{"formula": "MeSO3H adsorbed on hydroxylated monoclinic HfO2(-111), with 2.3 terminal OH and 2.3 bridging OH per nm²", "case": "coverage 0.76 per nm², intact", "xc": "r2SCAN+rVV10", "remark": "not checked against measurements; at best metastable, as a reacted form is lower in r2SCAN+rVV10", "ΔE_ads (negative means binding) [eV]": -1.58}
{"formula": "α-quartz SiO2", "sg": "P3221", "case": "interstitial H, charge -1, atom: Si with 1 H at 1.51 Å and 4 O at 1.67 to 1.75 Å, 1.5 Å from the defect", "xc": "r2SCAN ΔSCF", "remark": "such values missed their lab check; the frozen core may make Si's shifts 10 to 20% too large", "Si 2p core-level binding energy shift from the defect-free crystal [eV]": -2.37, "Si 2p BE shift due to initial-state effects, relative to the perfect lattice [eV]": -2.03, "core-hole screening component of the silicon 2p XPS chemical shift vs. the defect-free crystal [eV]": -0.34}
{"formula": "monoclinic indium gallium zinc oxide (InGaZnO₄)", "sg": "P2/m, #10", "case": "pair made of a tungsten substitutional on indium and a missing gallium atom, Ga and Zn ordered in rows, charge +2, spin 1, on the In site with 6 O at a mean 2.19 Å, about C1 symmetry, nucleus: Zn with 4 O at 1.92 to 2.00 Å, 4.09 Å from the atom with the most spin", "xc": "hybrid DFT (HSE06)", "Voronoi spin population of the atom [electrons]": 0.017, "s-orbital spin population in the atom's PAW sphere [electrons]": -0.007, "p-projected spin magnetization within the atom's PAW sphere [electrons]": -0.006, "d contribution to the site's PAW-sphere spin magnetisation [electrons]": 0.029}
{"formula": "the reaction Zn(C2H5)2* → Zn(C2H5)* + C2H5* on Mo(110) precovered with 10.7 F per nm²", "case": "1.12 nm² cell", "xc": "harmonic transition-state theory on optB88-vdW//rev-vdW-DF2", "remark": "the same calculation in rev-vdW-DF2 missed its lab check on clean surfaces' barriers; the layer has a lower arrangement that the search missed; the layer rearranges into a higher form than its reference, and a lower one may exist; no saddle, as the path falls straight to the products; may be too fast, as any rise to the separated fragments isn't counted", "log10 of the unblocked reaction probability per gas-surface encounter at 300 °C (no blocking by the layer)": 0.0}
{"formula": "t-Hf₀.₅Zr₀.₅O₂:Pb (P42/nmc) with 6.25% Pb on the cation sublattice and 3.12% charge-compensating V_O on the O sublattice", "case": "stress-free, one quasi-random Hf15Zr15Pb2O62 cell", "xc": "r2SCAN+rVV10", "remark": "the tetragonal cell is distorted, and is tetragonal only on average", "mean Born dynamical charge of Pb [e]": 3.40, "mean Born dynamical charge of Hf [e]": 5.26, "mean Born dynamical charge of Zr [e]": 5.35, "mean Born dynamical charge of O [e]": -2.68}
{"formula": "amorphous In-Ga-Zn oxide (In:Ga:Zn = 3:2:1)", "case": "O atom (bonded to 2 In and 1 Zn; 3.33 Å from the defect) at interstitial H (charge +1; as a hydroxyl; nearest metals Ga at 2.4 Å, In at 2.6 Å, Zn at 2.6 Å, Ga at 2.8 Å and In at 3.1 Å)", "xc": "DFT (r2SCAN)", "remark": "not checked against measurements; a learned potential made the glass; without the cell's charged background, about 0.2 eV higher per unit of positive charge; with the core hole its sign may differ", "initial-state O 1s core-level binding energy shift relative to the O average in the defect-free film [eV]": 0.14, "initial-state O 1s core-level binding energy shift relative to the same atom in the defect-free structure [eV]": 0.11}
{"formula": "the reaction SiH2Cl2* → SiHCl2* + H* on Co/Si-terminated CoSi(100) precovered with 8.5 Cl per nm²", "case": "1.17 nm² cell", "xc": "rev-vdW-DF2", "remark": "not checked against measurements; the surface itself rearranges; it may split as it lands; the layer rearranges into a higher form than its reference, and a lower one may exist; the products may have a lower form, or attract", "energy of reaction with all species adsorbed separately [eV]": 1.04}
{"formula": "free-standing (100) slab of nonpolar orthorhombic (Pbcn) ZrO₂ with 8 cation layers", "case": "indexed on a 5.0 × 5.6 × 5.2 Å cell, bare", "xc": "r2SCAN on r2SCAN+rVV10 geometries", "remark": "not checked against measurements", "parent bulk phase energy with the monoclinic (P21/c) bulk set to zero [meV per cation]": 125.9}